r²SCAN+rVV10 predicts that HfO₂:Sr (3.12 cat%) in the monoclinic P21/c phase with compensating V_O on 1.56% of sites (on a (111) polar-phase template at +2% epitaxial strain, in its own energetically favored orientation, one Hf₃₁SrO₆₃ quasirandom configuration) (remark: not checked against measurements) has a shortest cell edge in the pseudocubic setting of 4.945 angstrom, a length of the middle pseudocubic axis of 5.115 angstrom and a max(apc, bpc, cpc) of 5.308 angstrom.

r²SCAN+rVV10 predicts that monoclinic (P21/c) Hf0.5Zr0.5O2 with Y on 6.25% of the cation sites and Ta on 6.25% of the cation sites (clamped to the polar phase's (001) plane at +2% biaxial strain, in its own lowest orientation, one quasi-random Hf14Zr14Y2Ta2O64 cell) (remark: not checked against measurements) has a shortest cell edge in the pseudocubic setting of 5.143 angstrom, a length of the middle pseudocubic axis of 5.151 angstrom and a max(apc, bpc, cpc) of 5.361 angstrom.

LDA gives monoclinic (P21/c) HfO2 with Al on 6.25% of the cation sites, Ce on 3.12% of the cation sites and compensating vacancies on 1.56% of the O sites (stress-free, one quasi-random Hf29Al2CeO63 cell) (remark: not checked against measurements) a shortest cell edge in the pseudocubic setting of 5.052 angstrom, a length of the middle pseudocubic axis of 5.117 angstrom and a max(apc, bpc, cpc) of 5.206 angstrom.

HSE06 predicts that P21/c-phase ZrO₂ doped with germanium (3.12% of cations) and containing uncompensated oxygen vacancies (1.56% of oxygen sites) (σ = 0, single SQS configuration, Zr₃₁GeO₆₃) (remark: not checked against measurements) has a shortest cell edge in the pseudocubic setting of 5.146 angstrom, a length of the middle pseudocubic axis of 5.207 angstrom and a max(apc, bpc, cpc) of 5.328 angstrom.

r²SCAN gives polar orthorhombic (Pca21) Hf₀.₅Zr₀.₅O₂ with Mg on 3.12% of the cation sites and compensating vacancies on 1.56% of the O sites (on a (001) polar-phase template at -2% epitaxial strain, in its own energetically favored orientation, one Zr₁₆Hf₁₅MgO₆₃ quasirandom configuration) (remark: not checked against measurements) a shortest cell edge in the pseudocubic setting of 4.948 angstrom, a length of the middle pseudocubic axis of 5.153 angstrom and a max(apc, bpc, cpc) of 5.279 angstrom.

r²SCAN+rVV10 gives the tetragonal polymorph of HfO₂ (P42/nmc) (epitaxial constraint: polar phase (011), biaxial strain -3%, orientation chosen by lowest energy for this phase) (remark: not checked against measurements; the tetragonal cell is distorted, and is tetragonal only on average) a shortest cell edge in the pseudocubic setting of 5.074 angstrom, a length of the middle pseudocubic axis of 5.116 angstrom and a max(apc, bpc, cpc) of 5.363 angstrom.

r²SCAN+rVV10 predicts that tetragonal (P42/nmc) ZrO₂:La,H with La at a cation-site fraction of 6.25% and H at an anion-site fraction of 3.12% (σ = 0, single SQS configuration, Zr₃₀La₂O₆₂H₂) (remark: not checked against measurements) has a shortest cell edge in the pseudocubic setting of 5.112 angstrom, a length of the middle pseudocubic axis of 5.126 angstrom and a max(apc, bpc, cpc) of 5.225 angstrom.

LDA predicts that polar orthorhombic (Pca21) ZrO₂ with Ca on 3.12% of the cation sites and compensating vacancies on 1.56% of the O sites (on a (001) polar-phase template at +3% epitaxial strain, in its own energetically favored orientation, one Zr₃₁CaO₆₃ quasirandom configuration) (remark: not checked against measurements) has a shortest cell edge in the pseudocubic setting of 4.916 angstrom, a length of the middle pseudocubic axis of 5.171 angstrom and a max(apc, bpc, cpc) of 5.370 angstrom.

r²SCAN predicts that polar orthorhombic (Pca21) Hf₀.₅Zr₀.₅O₂ with Sc on 6.25% of the cation sites and compensating vacancies on 1.56% of the O sites (on a (001) polar-phase template at -3% epitaxial strain, in its own energetically favored orientation, one Hf₁₅Zr₁₅Sc₂O₆₃ quasirandom configuration) (remark: not checked against measurements) has a shortest cell edge in the pseudocubic setting of 4.899 angstrom, a length of the middle pseudocubic axis of 5.099 angstrom and a max(apc, bpc, cpc) of 5.317 angstrom.

PBEsol predicts that aluminum and silicon co-doped monoclinic ZrO₂ (P21/c) on 6.25% and 3.12% of cation sites respectively, with 1.56% of O sites vacant for charge compensation (σ = 0, single SQS configuration, Zr₂₉Al₂SiO₆₃) (remark: not checked against measurements) has a shortest cell edge in the pseudocubic setting of 5.119 angstrom, a length of the middle pseudocubic axis of 5.128 angstrom and a max(apc, bpc, cpc) of 5.332 angstrom.

r²SCAN+rVV10 gives polar orthorhombic (Pca21) ZrO₂ with Ba on 3.12% of the cation sites and compensating vacancies on 1.56% of the O sites (on a (111) polar-phase template at -2% epitaxial strain, in its own energetically favored orientation, one Zr₃₁BaO₆₃ quasirandom configuration) (remark: not checked against measurements) a shortest cell edge in the pseudocubic setting of 5.025 angstrom, a length of the middle pseudocubic axis of 5.070 angstrom and a max(apc, bpc, cpc) of 5.245 angstrom.

r²SCAN+rVV10 predicts that HfO₂:Ca (6.25 cat%) in the monoclinic P21/c phase with compensating V_O on 3.12% of sites (on a (111) polar-phase template at +2% epitaxial strain, in its own energetically favored orientation, one Hf₃₀Ca₂O₆₂ quasirandom configuration) (remark: not checked against measurements) has a shortest cell edge in the pseudocubic setting of 4.971 angstrom, a length of the middle pseudocubic axis of 5.125 angstrom and a max(apc, bpc, cpc) of 5.296 angstrom.

HSE06 predicts that monoclinic (P21/c) ZrO2 with Ta on 6.25% of the cation sites and N on 3.12% of the anion sites (stress-free, one quasi-random Zr30Ta2O62N2 cell) (remark: not checked against measurements) has a shortest cell edge in the pseudocubic setting of 5.139 angstrom, a length of the middle pseudocubic axis of 5.184 angstrom and a max(apc, bpc, cpc) of 5.321 angstrom.

LDA predicts that aluminum-doped o-HfO₂ (Pbcn), dopant content 6.25% of cation sites, compensating oxygen-vacancy content 1.56% of oxygen sites (on a (001) polar-phase template at -3% epitaxial strain, in its own energetically favored orientation, one Hf₃₀Al₂O₆₃ quasirandom configuration) (remark: not checked against measurements) has a shortest cell edge in the pseudocubic setting of 4.810 angstrom, a length of the middle pseudocubic axis of 5.012 angstrom and a max(apc, bpc, cpc) of 5.651 angstrom.

LDA gives monoclinic (P21/c) Hf0.5Zr0.5O2 (clamped to the polar phase's (111) plane at 0% biaxial strain, in its own lowest orientation, one quasi-random Hf16Zr16O64 cell) (remark: not checked against measurements; the monoclinic phase is strongly distorted) a shortest cell edge in the pseudocubic setting of 5.030 angstrom, a length of the middle pseudocubic axis of 5.137 angstrom and a max(apc, bpc, cpc) of 5.339 angstrom.

r²SCAN+rVV10 gives the antipolar Pbca phase of Hf₀.₅Zr₀.₅O₂ with Pb substituted on 9.38% of the cation sites and 4.69% of the O sites vacant for charge compensation (σ = 0, single SQS configuration, Zr₁₅Hf₁₄Pb₃O₆₁) (remark: not checked against measurements) a shortest cell edge in the pseudocubic setting of 4.995 angstrom, a length of the middle pseudocubic axis of 5.137 angstrom and a max(apc, bpc, cpc) of 5.282 angstrom.

PBEsol predicts that HfO₂:Y,F (P21/c monoclinic) with 3.12% cation-site Y and 1.56% anion-site F (σ = 0, single SQS configuration, Hf₃₁YO₆₃F) (remark: not checked against measurements) has a shortest cell edge in the pseudocubic setting of 5.111 angstrom, a length of the middle pseudocubic axis of 5.181 angstrom and a max(apc, bpc, cpc) of 5.282 angstrom.

LDA predicts that tetragonal P42/nmc ZrO₂ with Mg substituting 3.12% of the cation sites and charge-compensating vacancies on 1.56% of the O sites (on a (001) polar-phase template at -2% epitaxial strain, in its own energetically favored orientation, one Zr₃₁MgO₆₃ quasirandom configuration) (remark: not checked against measurements) has a shortest cell edge in the pseudocubic setting of 4.914 angstrom, a length of the middle pseudocubic axis of 5.060 angstrom and a max(apc, bpc, cpc) of 5.099 angstrom.

PBEsol gives tetragonal P42/nmc Hf₀.₅Zr₀.₅O₂ with Ga substituting 6.25% of the cation sites and charge-compensating vacancies on 1.56% of the O sites (on a (111) polar-phase template at +2% epitaxial strain, in its own energetically favored orientation, one Hf₁₅Zr₁₅Ga₂O₆₃ quasirandom configuration) (remark: not checked against measurements; the tetragonal cell is distorted, and is tetragonal only on average) a shortest cell edge in the pseudocubic setting of 5.075 angstrom, a length of the middle pseudocubic axis of 5.079 angstrom and a max(apc, bpc, cpc) of 5.217 angstrom.

PBEsol predicts that Hf₀.₅Zr₀.₅O₂:Ca,Nb (6.25 and 12.5 cat%, respectively) in the monoclinic P21/c phase (σ = 0, single SQS configuration, Hf₁₃Zr₁₃Nb₄Ca₂O₆₄) (remark: not checked against measurements) has a shortest cell edge in the pseudocubic setting of 5.110 angstrom, a length of the middle pseudocubic axis of 5.193 angstrom and a max(apc, bpc, cpc) of 5.274 angstrom.

LDA gives Sc,Nb co-doped antipolar orthorhombic Pbca HfO₂ with 6.25% Sc and 6.25% Nb on the cation sites (σ = 0, single SQS configuration, Hf₂₈Sc₂Nb₂O₆₄) (remark: not checked against measurements) a shortest cell edge in the pseudocubic setting of 4.936 angstrom, a length of the middle pseudocubic axis of 4.992 angstrom and a max(apc, bpc, cpc) of 5.166 angstrom.

r²SCAN+rVV10 predicts that HfO₂:In,Nb (6.25 and 6.25 cat%, respectively) in the monoclinic P21/c phase (σ = 0, single SQS configuration, Hf₂₈In₂Nb₂O₆₄) (remark: not checked against measurements) has a shortest cell edge in the pseudocubic setting of 5.087 angstrom, a length of the middle pseudocubic axis of 5.182 angstrom and a max(apc, bpc, cpc) of 5.258 angstrom.

PBEsol gives antipolar orthorhombic (Pbca) ZrO2 with Y on 6.25% of the cation sites, compensating vacancies on 1.56% of the O sites and uncompensated vacancies on 3.12% of the O sites (stress-free, one quasi-random Zr30Y2O61 cell) (remark: not checked against measurements) a shortest cell edge in the pseudocubic setting of 5.035 angstrom, a length of the middle pseudocubic axis of 5.083 angstrom and a max(apc, bpc, cpc) of 5.246 angstrom.

r²SCAN+rVV10 gives polar orthorhombic (Pca21) Hf₀.₅Zr₀.₅O₂ with Y on 6.25% of the cation sites and compensating vacancies on 1.56% of the O sites (on a (001) polar-phase template at 0% epitaxial strain, in its own energetically favored orientation, one Hf₁₅Zr₁₅Y₂O₆₃ quasirandom configuration) (remark: not checked against measurements) a shortest cell edge in the pseudocubic setting of 5.055 angstrom, a length of the middle pseudocubic axis of 5.092 angstrom and a max(apc, bpc, cpc) of 5.262 angstrom.

r²SCAN gives ZrO₂:Sb (12.5 cat%) in the monoclinic P21/c phase with compensating V_O on 3.12% of sites (σ = 0, single SQS configuration, Zr₂₈Sb₄O₆₂) (remark: not checked against measurements) a shortest cell edge in the pseudocubic setting of 5.195 angstrom, a length of the middle pseudocubic axis of 5.202 angstrom and a max(apc, bpc, cpc) of 5.419 angstrom.

r²SCAN+rVV10 predicts that O-deficient monoclinic HfO₂ (P21/c) with 3.12% of O sites vacant and uncompensated (Hf₃₂O₆₂ cell, energetically most favorable orientation of this phase when held to the polar phase's (001) plane at +2% equibiaxial strain) (remark: not checked against measurements) has a shortest cell edge in the pseudocubic setting of 5.107 angstrom, a length of the middle pseudocubic axis of 5.115 angstrom and a max(apc, bpc, cpc) of 5.335 angstrom.

PBEsol gives tetragonal (P42/nmc) Hf0.5Zr0.5O2 with Al on 6.25% of the cation sites, Ga on 6.25% of the cation sites and compensating vacancies on 3.12% of the O sites (stress-free, one quasi-random Hf14Zr14Al2Ga2O62 cell) (remark: not checked against measurements; the tetragonal cell is distorted, and is tetragonal only on average) a shortest cell edge in the pseudocubic setting of 5.032 angstrom, a length of the middle pseudocubic axis of 5.074 angstrom and a max(apc, bpc, cpc) of 5.193 angstrom.

r²SCAN predicts that centrosymmetric orthorhombic (Pbcn) HfO₂ with Y dopants on 12.5% and Nb dopants on 12.5% of the metal sites (σ = 0, single SQS configuration, Hf₂₄Y₄Nb₄O₆₄) (remark: not checked against measurements) has a shortest cell edge in the pseudocubic setting of 4.938 angstrom, a length of the middle pseudocubic axis of 5.236 angstrom and a max(apc, bpc, cpc) of 5.749 angstrom.

LDA gives vacancy-compensated N-doped tetragonal HfO₂ (P42/nmc), with N on 3.12% of anion sites and vacancies on 1.56% of O sites (supercell of Hf₃₂O₆₁N₂, σij = 0 for all components) (remark: not checked against measurements; the tetragonal cell is distorted, and is tetragonal only on average) a shortest cell edge in the pseudocubic setting of 5.013 angstrom, a length of the middle pseudocubic axis of 5.027 angstrom and a max(apc, bpc, cpc) of 5.087 angstrom.

r²SCAN predicts that ZrO₂:La (6.25 cat%) in the monoclinic P21/c phase with compensating V_O on 1.56% of sites (on a (001) polar-phase template at -3% epitaxial strain, in its own energetically favored orientation, one Zr₃₀La₂O₆₃ quasirandom configuration) (remark: not checked against measurements) has a shortest cell edge in the pseudocubic setting of 4.946 angstrom, a length of the middle pseudocubic axis of 5.157 angstrom and a max(apc, bpc, cpc) of 5.449 angstrom.

PBEsol gives m-HfO₂ (P21/c) with 12.5 cat.% Ce filling consecutive cation layers one by one along the polar phase's a axis (supercell of Hf₂₈Ce₄O₆₄, σij = 0 for all components) a shortest cell edge in the pseudocubic setting of 5.157 angstrom, a length of the middle pseudocubic axis of 5.215 angstrom and a max(apc, bpc, cpc) of 5.311 angstrom.

r²SCAN+rVV10 gives antipolar orthorhombic (Pbca) ZrO2 with La on 12.5% of the cation sites and compensating vacancies on 3.12% of the O sites, with the dopants filling adjacent cation planes in turn, normal to the polar phase's c axis (supercell of Zr₂₈La₄O₆₂, σij = 0 for all components) (remark: not checked against measurements; the antipolar phase is strongly distorted) a shortest cell edge in the pseudocubic setting of 5.122 angstrom, a length of the middle pseudocubic axis of 5.192 angstrom and a max(apc, bpc, cpc) of 5.254 angstrom.